[r2SCAN+rVV10] FeScSe3 (P3m1): crystallographic density D_x = 4.66 g/cm3, energy above the convex hull of competing phases = 89 meV per atom, cohesive energy of the solid = 4.54 eV/atom
[r2SCAN] YScB₂O₆ (P-1, triclinic): crystallographic density D_x = 4.10 g/cm3, energy above the convex hull of competing phases = 23 meV per atom, cohesive energy of the solid = 7.06 eV/atom
[r2SCAN+U] ScVO3 (Pnma): mean atomic volume = 10 Å3/atom
[HSE06] FeMoO4 (I41md): calculated VBM–CBM gap = 1.6 eV
[r2SCAN+U+rVV10] Sn₂VO₆ (Pmn2₁, orthorhombic): crystallographic density D_x = 6.30 g/cm3, energy above the convex hull of competing phases = 23 meV per atom
[r2SCAN] Fe₂PdAl₃ (Pmmm, orthorhombic): ΔE_f = -0.4 eV/atom
[r2SCAN+DMFT at 600 K, paramagnetic] KBa₅Ni₆O₁₈ (P-62m, hexagonal), double counting: following, bands: r2scan, kelvin: 600: DMFT bandgap E_g in the PM phase = 0.0 eV, effective mass enhancement from dynamical mean-field theory = 1.02, γ_DMFT per f.u. = 73.3 mJ/(mol K²), largest dynamically screened local magnetic moment along a single axis in the paramagnetic phase (DMFT) = 0.05 μB, largest single-axis instantaneous local moment from dynamical mean-field theory = 1.17 μB
[PBEsol+DMFT at 600 K] V₂Cr₄Ga₃N₃ (I4mm, tetragonal): magnetic-ion character at the poorer band edge in DMFT, set to 0 if gapless or if a wide band determines the gap = 0.00 %
[r2SCAN] Zr2Ir3Pt3 (Pmmm): exothermicity of the N₂ uptake reaction = 1.51 eV per molecule, N₂ uptake by weight in the first reaction step = 1.4 %
[r2SCAN] Tb₃SnB (Pm-3m, cubic), (110) surface (remark: perhaps lowered by a distortion): specific surface energy = 1.2 J/m^2
[HSE06] Cs₂SiAs₂ (Ibam, orthorhombic): calculated smallest valence-to-conduction band separation at the same k-point = 2.11 eV
[r2SCAN+rVV10] ZrSnS₄ (Imma, orthorhombic): calculated smallest valence-to-conduction band separation at the same k-point = 0.70 eV
[r2SCAN] Ga₂Ti₇O₆ (C2/m, monoclinic): crystallographic density D_x = 5.34 g/cm3, energy above the convex hull of competing phases = -12 meV per atom, cohesive energy of the solid = 6.05 eV/atom, DOS at E_F = 0.33 per eV per atom
[HSE06] NaInO2 (R-3m): calculated smallest valence-to-conduction band separation at the same k-point = 3.67 eV, calculated electronic band gap E_g with SOC included = 3.59 eV [experimental value: band gap = 3.9 eV (powder)]
[r2SCAN+rVV10] rocksalt barium selenide (Fm-3m, cubic): crystallographic density D_x = 4.98 g/cm3, energy above the convex hull of competing phases = -340 meV per atom, cohesive energy of the solid = 4.86 eV/atom [experimental value: density = 5.02 g/cm³ (cubic, 298 K), cohesive energy = 800 kJ/mol, or 4.15 eV per atom (heats of formation)]
[r2SCAN] Ba₂SrFeN₃ (P2₁/m, monoclinic): crystallographic density D_x = 5.41 g/cm3, energy above the convex hull of competing phases = 100 meV per atom, cohesive energy of the solid = 4.22 eV/atom
[PBEsol] TaCoAs₂ (Pnma, orthorhombic): crystallographic density D_x = 10.28 g/cm3, energy above the convex hull of competing phases = 209 meV per atom, DOS at E_F = 0.54 per eV per atom
[r2SCAN+rVV10] In₄As₂Se₃ (P1, triclinic): crystallographic density D_x = 5.48 g/cm3, energy above the convex hull of competing phases = 7 meV per atom, cohesive energy of the solid = 3.28 eV/atom
[r2SCAN+U] GeV₂O₄ (Fd-3m, cubic): crystallographic density D_x = 5.29 g/cm3, energy above the convex hull of competing phases = 76 meV per atom
[r2SCAN] Ca₂OSe (C2/m, monoclinic): crystallographic density D_x = 3.57 g/cm3, energy above the convex hull of competing phases = 159 meV per atom, cohesive energy of the solid = 5.00 eV/atom
[r2SCAN] Zr₃TiN₅ (C2/m, monoclinic): crystallographic density D_x = 6.21 g/cm3, energy above the convex hull of competing phases = 33 meV per atom, cohesive energy of the solid = 6.88 eV/atom, DOS at E_F = 0.14 per eV per atom
[r2SCAN] Zn₂ZrGeN₄ (Cc, monoclinic): mean atomic volume = 12 Å3/atom
[r2SCAN] CuNiF₇ (Imma, orthorhombic): maximum local magnetic moment = 1.13 μB, magnetic polarization J = 0.00 T, energy of the lowest non-ferromagnetic order relative to the ferromagnetic state = -28 meV per magnetic atom
[r2SCAN] Cs2Mg2Be3F12 (P213): net magnetization = 0.0 μ_B/atom